First-principles data

r2SCAN, against HSE06's band edges run on GaAl3As2P2 [C2], Si incorporated on the P sublattice (SiP) finished: acceptor CTL w.r.t. VBM = 0.26 eV, deepest defect level measured from the nearest band edge = 0.26 eV, photon energy at the acceptor emission maximum = 1.78 eV, classical capture barrier height in the configuration coordinate diagram = 6.76 eV
r2SCAN+rVV10, against HSE06's band edges run on wurtzite BeS [P63mc], Li on Be's site finished: acceptor CTL w.r.t. VBM = 0.51 eV, deepest defect level measured from the nearest band edge = 0.51 eV, defect-related photoluminescence (PL) peak energy = 3.77 eV, classical capture barrier height in the configuration coordinate diagram = 10.27 eV